Simulation summary

Crystal, Case, Functional, Remark, Result
"amorphous multicomponent oxide with In, Ga and Zn cations in a mole ratio of 1:1:2", "Zn atom (bonded to 4 O; 2.24 Å from the defect) at an O vacancy (charge +2; the missing O was bonded to 4 Zn; nearest metals Zn at 1.9 Å, Zn at 2.2 Å, Zn at 2.4 Å, Zn at 2.7 Å and Zn at 2.9 Å)", r²SCAN, such values missed their lab check; a learned potential made the glass, ⁶⁷Zn C_Q 28.1 MHz; asymmetry parameter η of the electric field gradient tensor 0.67
"amorphous multicomponent oxide with In, Ga and Zn cations in a mole ratio of 2:1:3", "Zn atom (bonded to 5 O; 3.45 Å from the defect) at an O vacancy (charge +2; the missing O was bonded to 2 In and 1 Zn; nearest metals Zn at 2.3 Å, In at 2.3 Å, In at 2.8 Å, In at 3.1 Å and In at 3.2 Å)", LAK on r2SCAN geometries, such values missed their lab check; a learned potential made the glass, ⁶⁷Zn C_Q -8.7 MHz
"amorphous multicomponent oxide with In, Ga and Zn cations in a mole ratio of 1:3:6", "Zn atom (bonded to 5 O; 3.82 Å from the defect) at interstitial H (charge +1; as a hydroxyl; nearest metals Ga at 2.4 Å, Zn at 2.6 Å, Zn at 2.6 Å, Ga at 2.8 Å and Zn at 3.1 Å)", HSE06 on r2SCAN geometries, such values missed their lab check; a learned potential made the glass, ⁶⁷Zn C_Q -28.2 MHz
"amorphous multicomponent oxide with In, Ga and Zn cations in a mole ratio of 3:1:1", "Zn atom (bonded to 4 O; 3.33 Å from the defect) at an O vacancy holding one H (charge -1; as H on metal; the missing O was bonded to 4 In; nearest metals In at 2.1 Å, In at 2.1 Å, In at 2.5 Å, In at 2.6 Å and In at 2.8 Å)", LAK on r2SCAN geometries, "such values missed their lab check; a learned potential made the glass; it may ionize in a larger cell; metals trap two of the electrons, and in HSE06 such forms are almost never as stable as charge +1", ⁶⁷Zn C_Q 15.8 MHz
amorphous Ga-Zn-O with Ga:Zn = 1:5, "Zn atom (bonded to 4 O at 1.92 to 2.08 Å), no defects, quench #7", LAK on r2SCAN geometries, such values missed their lab check; a learned potential made the glass, ⁶⁷Zn C_Q -22.3 MHz
"amorphous multicomponent oxide with In, Ga and Zn cations in a mole ratio of 1:1:4", "Zn atom (with a share of the trapped electrons; neighbours O at 1.97, 2.09 and 2.11 Å; nearest metal Zn at 2.42 Å; 1.53 Å from the defect) at an O vacancy with one H 4.2 Å away (charge -1; as H on metal; the missing O was bonded to 4 Zn; the metals nearest to the vacant site are Zn at 1.5 Å, Zn at 1.7 Å, In at 2.1 Å, Zn at 2.7 Å and Zn at 3.3 Å)", LAK on r2SCAN geometries, "such values missed their lab check; a learned potential made the glass; it may ionize in a larger cell; metals trap two of the electrons, and in HSE06 such forms are almost never as stable as charge +1", ⁶⁷Zn C_Q 13.8 MHz; asymmetry parameter η of the electric field gradient tensor 0.65
amorphous In-Zn-O with In:Zn = 1:5, "Zn atom (bonded to 4 O; 2.49 Å from the defect) at interstitial H (charge -1; as a hydroxyl; nearest metals Zn at 2.0 Å, Zn at 2.3 Å, Zn at 2.5 Å, Zn at 2.5 Å and Zn at 2.8 Å)", HSE06 on r2SCAN geometries, "such values missed their lab check; a learned potential made the glass; it may ionize in a larger cell; metals trap two of the electrons, and in HSE06 such forms are almost never as stable as charge +1", ⁶⁷Zn C_Q 21.9 MHz
amorphous Ga-Zn-O with Ga:Zn = 1:1, "Zn atom (bonded to 4 O; 3.95 Å from the defect) at interstitial H (charge -1; as H on metal; nearest metals Zn at 1.6 Å, Zn at 1.8 Å, Ga at 3.1 Å, Ga at 3.1 Å and Zn at 3.3 Å)", r²SCAN, such values missed their lab check; a learned potential made the glass; usually not the lowest form at this charge, ⁶⁷Zn C_Q 25.9 MHz; asymmetry parameter η of the electric field gradient tensor 0.45
amorphous In-Zn-O with In:Zn = 1:3, "Zn atom (bonded to 4 O at 1.90 to 2.21 Å), no defects, quench #5", LAK on r2SCAN geometries, such values missed their lab check; a learned potential made the glass, ⁶⁷Zn C_Q -29.2 MHz
a-InGaZnO4 model prepared by cooling at 3 K/ps, "Zn atom (bonded to 4 O; 3.60 Å from the defect) at an O vacancy holding one H (charge -1; as H on metal; the missing O was bonded to 3 Ga; nearest metals Ga at 1.7 Å, Ga at 2.0 Å, Ga at 2.2 Å, Ga at 3.0 Å and Zn at 3.3 Å)", LAK on r2SCAN geometries, "such values missed their lab check; a learned potential made the glass; metals trap two of the electrons, and in HSE06 such forms are almost never as stable as charge +1", ⁶⁷Zn C_Q 29.2 MHz
amorphous In-Zn-O with In:Zn = 1:2, "Zn atom (bonded to 4 O at 1.95 to 2.06 Å), no defects, quench #7", LAK on r2SCAN geometries, such values missed their lab check; a learned potential made the glass, ⁶⁷Zn C_Q 18.2 MHz
amorphous In-Ga-Zn oxide (In:Ga:Zn = 1:2:1), "Zn atom (bonded to 4 O; to 5 O without the defect; 2.64 Å from the defect) at an O vacancy (charge +2; the missing O was bonded to 2 In, 1 Ga and 1 Zn; nearest metals Ga at 2.1 Å, In at 2.3 Å, Zn at 2.6 Å, In at 3.1 Å and Zn at 3.3 Å)", r²SCAN, "such values missed their lab check; a learned potential made the glass; the sign means little, as η is near 1", ⁶⁷Zn C_Q 25.9 MHz; asymmetry parameter η of the electric field gradient tensor 1
amorphous Ga-Zn-O with Ga:Zn = 1:2, "Zn atom (bonded to 4 O; 3.91 Å from the defect) at an O vacancy holding one H (charge -1; as H on metal; the missing O was bonded to 1 Ga and 2 Zn; nearest metals Zn at 1.4 Å, Ga at 1.6 Å, Zn at 2.3 Å, Zn at 3.2 Å and Zn at 3.3 Å)", LAK on r2SCAN geometries, "such values missed their lab check; a learned potential made the glass; metals trap two of the electrons, and in HSE06 such forms are almost never as stable as charge +1", ⁶⁷Zn C_Q -23.6 MHz
amorphous Ga-Zn oxide (Ga:Zn = 2:1), "Zn atom (bonded to 5 O at 1.95 to 2.36 Å), defect-free, quenched sample 3", LAK on r2SCAN geometries, such values missed their lab check; a learned potential made the glass, ⁶⁷Zn C_Q -15.3 MHz
amorphous In-Zn-O with In:Zn = 1:1, "Zn atom (bonded to 4 O at 1.86 to 2.02 Å), no defects, quench #7", LAK on r2SCAN geometries, such values missed their lab check; a learned potential made the glass, ⁶⁷Zn C_Q 26.1 MHz
amorphous In-Zn oxide (In:Zn = 2:1), "Zn atom (bonded to 5 O; 3.07 Å from the defect) at interstitial H (charge +1; as a hydroxyl; nearest metals Zn at 2.4 Å, In at 2.5 Å, Zn at 2.5 Å, In at 2.9 Å and Zn at 3.1 Å)", LAK on r2SCAN geometries, "such values missed their lab check; a learned potential made the glass; the sign means little, as η is near 1", ⁶⁷Zn C_Q -17.1 MHz
"amorphous multicomponent oxide with In, Ga and Zn cations in a mole ratio of 2:3:1", "Zn atom (bonded to 4 O at 1.90 to 1.97 Å), no defects, quench #3", LAK on r2SCAN geometries, such values missed their lab check; a learned potential made the glass, ⁶⁷Zn C_Q 24.4 MHz
"amorphous multicomponent oxide with In, Ga and Zn cations in a mole ratio of 1:4:1", "Zn atom (bonded to 4 O at 1.91 to 2.15 Å), no defects, quench #8", r2SCAN with semicore states, such values missed their lab check; a learned potential made the glass, ⁶⁷Zn C_Q 36.4 MHz
amorphous In-Ga-Zn oxide (In:Ga:Zn = 2:1:2), "Zn atom (bonded to 5 O; to 4 O without the defect; 3.91 Å from the defect) at interstitial H (charge +1; as a hydroxyl; nearest metals Zn at 2.3 Å, Ga at 2.5 Å, Zn at 2.5 Å, In at 2.7 Å and Ga at 2.9 Å)", r²SCAN, "such values missed their lab check; a learned potential made the glass; the sign means little, as η is near 1", ⁶⁷Zn C_Q 13.8 MHz; asymmetry parameter η of the electric field gradient tensor 0.93
"amorphous multicomponent oxide with In, Ga and Zn cations in a mole ratio of 3:1:2", "Zn atom (bonded to 4 O; 3.67 Å from the defect) at an O vacancy holding one H (charge -1; as H on metal; the missing O was bonded to 3 In; nearest metals In at 1.9 Å, In at 2.2 Å, In at 2.2 Å, Zn at 3.5 Å and Zn at 3.5 Å)", r²SCAN, "such values missed their lab check; a learned potential made the glass; it may ionize in a larger cell; metals trap two of the electrons, and in HSE06 such forms are almost never as stable as charge +1; includes a lasting rearrangement of the glass", ⁶⁷Zn C_Q -17.4 MHz; asymmetry parameter η of the electric field gradient tensor 0.54